First-principles data

According to PET-OMat-S (machine-learned potential), YAu4Sn intermetallic in P4/mmm has an incompressibility of 88 GPa.

At the PET-OMat-S (machine-learned potential) level, Ca4Fe4P4CN3 in I4mm shows an incompressibility of 127 GPa.

At the EAM (force field) level, Pd6Au5Ag intermetallic in P2/m shows an incompressibility of 173 GPa.

According to PET-MAD-S 1.6 (machine-learned potential), K3Na3As2PH3 in R3 has an incompressibility of 19 GPa.

According to PBEsol, K2InCl3 in Immm has an incompressibility of 20 GPa.

At the PET-OMat-S (machine-learned potential) level, ZnSnBi2 intermetallic in I-42d shows an incompressibility of 35 GPa.

According to HSE12, lithium strontium antimonide (LiSrSb) in P4/nmm has an incompressibility of 36 GPa.

According to PBEsol, Sn8As6SeS in Immm has an incompressibility of 69 GPa.

According to MACE-MPA-0 (machine-learned potential), CuPd5In2SnSb in Pm has an incompressibility of 93 GPa.

According to PET-OMat-S (machine-learned potential), CoAl3 in P63/mmc has an incompressibility of 124 GPa.

At the MACE-MPA-0 (machine-learned potential) level, rubidium sodium lead arsenide (RbNaPb2As2) in P3m1 shows an incompressibility of 22 GPa.

At the PET-OMat-S+D3(BJ) (machine-learned potential) level, Cu4In4TeSe3S4 in P1 shows an incompressibility of 61 GPa.